Simulation summary

r2SCAN+rVV10 predicts that a free-standing (111) slab of monoclinic (P21/c) HfO2 with 8 cation layers (4 O removed per 49 Å² of each surface, with 2 F added in place of each) (remark: not checked against measurements; the k-mesh can miss a band edge) has an average ionization potential of the two surfaces of 9.97 eV, an EA (average of both surfaces) of 5.35 eV and a theoretical band-gap energy (counting any surface states) of 4.6 eV.

one-shot HSE06 on r2SCAN+rVV10 orbitals and geometries gives a free-standing (001) slab of tetragonal (P42/nmc) ZrO2 with 4 cation layers (hkl in the 3.6 × 3.6 × 5.2 Å cell setting, 2 H2O/26 Å² adsorbed on each face) (remark: not checked against measurements; the film left that phase as it relaxed, and what it became depends on the search; sensitive to the arrangement of H; the k-mesh can miss a band edge) an average ionization potential of the two surfaces of 6.67 eV, an EA (average of both surfaces) of 0.82 eV and a theoretical band-gap energy (counting any surface states) of 5.8 eV.

HSE06 on r2SCAN+rVV10 geometries predicts that a free-standing (111) slab of monoclinic (P21/c) Hf0.5Zr0.5O2 with 3 cation layers (Hf/Zr in alternate layers, double-sided adsorption, 4 H2O per side, cell area 49 Å²) (remark: this method missed its lab check; sensitive to the arrangement of H; the k-mesh can miss a band edge) has an ionisation potential from the bulk valence band maximum at the higher-vacuum-level face of 7.10 eV and an ionisation energy from the bulk band edge (face with the lower vacuum level) of 6.99 eV.

r2SCAN+rVV10 gives a free-standing (010) film of 7 cation layers cut from brookite (Pbca) TiO2 (indexed on a 9.2 × 5.4 × 5.1 Å cell, bare) (remark: the same calculation in HSE06 missed its lab check; the k-mesh can miss a band edge) an ionisation energy I from bulk E_v (mean of top and bottom faces) of 7.45 eV.